{"compound": "beryllium aluminum tin nitride (BeAl2SnN4)", "space_group": "Pmc21", "system": "(010)-oriented surface", "method": "r²SCAN", "E_surf [J/m2]": 2.24}
{"compound": "strontium lead tin telluride (Sr2PbSnTe4)", "space_group": "R-3m", "method": "r2SCAN+rVV10", "ΔH_f [eV atom⁻¹]": -1.17}
{"compound": "zirconium arsenide (Zr7As8)", "space_group": "Fm-3m", "method": "r2SCAN+rVV10", "ΔH_f [eV atom⁻¹]": -1.24}
{"compound": "Ba-Zr-Pb compound BaZr6Pb", "space_group": "Cmcm", "method": "PBEsol", "volumetric mass density [g/cc]": 7.07, "E_hull (compound itself excluded from the hull) [meV/atom]": 55, "density of states at the Fermi energy [per eV per atom]": 1.05}
{"compound": "KAg23Ni7InF48", "space_group": "P1", "method": "r2SCAN+U", "atomic volume [Å³/atom]": 13.6}
{"compound": "scandium selenide (Sc2Se)", "space_group": "Pnma", "method": "r²SCAN", "remark": "the magnetic order is undecided", "max. atomic moment [Bohr magnetons]": 0.09, "magnetisation μ_0M [T]": 0.05, "magnitude of the spin polarization at the Fermi level [%]": 13, "magnetic energy difference ΔE = E_other − E_FM (lowest-energy other order) [meV per magnetic atom]": 0.0}
{"compound": "La-Ir-Ga compound LaIrGa", "space_group": "Pnma", "method": "r²SCAN", "elastic shear modulus [GPa]": 20, "elastic modulus (E) [GPa]": 57}
{"compound": "half-Heusler ZrRuTe", "system": "start: r²SCAN", "method": "GW (G0W0@r2SCAN)", "calculated energy gap [eV]": 1.39}
{"compound": "Ni3Cu6Ag2Au2Al6", "space_group": "I4/mmm", "method": "r²SCAN", "volumetric mass density [g/cc]": 8.79, "E_hull (compound itself excluded from the hull) [meV/atom]": 31}
{"compound": "antiperovskite La3InO", "space_group": "Pm-3m", "system": "(110) surface", "method": "r²SCAN", "WF [eV]": 2.70}
{"compound": "Y4Th3Te12", "space_group": "Cm", "method": "r2SCAN+D4", "ΔH_f [eV atom⁻¹]": -1.52}
{"compound": "LiSrCu7Mn3Ge4Se16", "space_group": "P1", "method": "r²SCAN", "remark": "the magnetic order is undecided", "max. atomic moment [Bohr magnetons]": 4.30, "magnetisation μ_0M [T]": 0.00, "magnetic energy difference ΔE = E_other − E_FM (lowest-energy other order) [meV per magnetic atom]": -6}